{"compound": "near-interface V_Ga at Al2O3/Ga-terminated GaAs(001)", "system": "0.8 Å into the GaAs from interface 1, the upper cation-terminated (001) face of GaAs against Al2O3, site bonded to 2 As + 2 O", "method": "HSE06", "remark": "one site in one model; a metastable level; includes a wider rearrangement of the stack; not converged with the cell's size; this method missed its lab check", "defect transition level (+1/0) above E_V of GaAs [eV]": 0.56, "thermodynamic transition level (+1/0), energy below the conduction band edge of GaAs [eV]": 0.69, "thermodynamic transition level ε(+1/0) relative to the valence band maximum of amorphous Al2O3 [eV]": 3.32, "conduction band minimum of amorphous Al2O3 minus the (+1/0) charge transition level [eV]": 2.12}